Calculated properties

formula & space group & functional & remark & result \\
\hline
triclinic mercury zinc iron telluride (Hg₈Zn₃FeTe₁₂) & P1 & r²SCANh & - & ρ 7.15 g/cm^3; energy above the convex hull of competing phases 12 meV/atom \\
Ca2GaSbO6 & P21/c & DFT-r2SCAN & - & net spin moment 0.00 μB/atom \\
rhombohedral PmHO & R3̄m & DD-r²SCANH & 4f levels left out & theoretical band-gap energy 4.70 eV \\
Ca3Al2As4 & C2/c & DFT-r2SCAN & - & minimum anti-site pair energy 2.78 eV \\